{"compound": "Gd2CF2", "space_group": "P-3m1", "method": "WC", "theoretical energy band gap [eV]": 0.6}
{"compound": "BrI7Pb2Sn2", "system": "two-dimensional crystal, +2% biaxial strain in its plane", "method": "HSE06 hybrid DFT", "theoretical energy band gap [eV]": 2.7}